vdW-DF-cx predicts that HfZrGeO6 [P3m1] has a theoretical Eg (direct) of 2.145 eV. mBJ predicts that GeSi5 [Cm] has a theoretical Eg (direct) of 1.070 eV. r2SCANh gives Sr2TiSnO6 [P4mm] a theoretical Eg (direct) of 4.665 eV. HSE06@PBE gives BaPbF2Cl2 [R-3m] a theoretical Eg (direct) of 5.221 eV. PBEsol0 gives Li2CuCl3 [P-3m1] (6 GPa) a theoretical Eg (direct) of 5.773 eV. HSE06@PBE predicts that a nanosheet of BiSb5Te9 (+2% uniaxial strain along the shortest lattice vector) has a theoretical Eg (direct) of 1.209 eV. HSE06@PBE gives CdMg2ZnO4 [Pm] (applied [010]–[001] shear of +1.12%) a theoretical Eg (direct) of 2.964 eV. HSE06@PBE predicts that perovskite KZnF3 [Pm-3m] (under uniaxial strain of +2% in the [001] direction, other dimensions fixed) has a theoretical Eg (direct) of 7.658 eV.